gaseous Ga(OH)(Me-amd)2, name: bis(N,N'-dimethylacetamidinato)(hydroxo)gallium
functional: G0W0@ωB97X-D3(BJ)//ωB97X-D3(BJ)
remark: not checked against measurements
BE of occupied level 20 (levels counted from the highest, degeneracies grouped): 17.5 eV
BE of occupied level 21 (levels counted from the highest, degeneracies grouped): 21.0 eV
BE of occupied level 22 (levels counted from the highest, degeneracies grouped): 22.9 eV
BE of occupied level 23 (levels counted from the highest, degeneracies grouped): 23.8 eV
BE of occupied level 24 (levels counted from the highest, degeneracies grouped): 24.0 eV
BE of occupied level 25 (levels counted from the highest, degeneracies grouped): 24.2 eV

gaseous InCl3(OMe2), name: trichloro(dimethyl ether)indium
functional: G0W0@ωB97X-D3(BJ)//ωB97X-D3(BJ)
remark: not checked against measurements
BE of occupied level 20 (levels counted from the highest, degeneracies grouped): 33.8 eV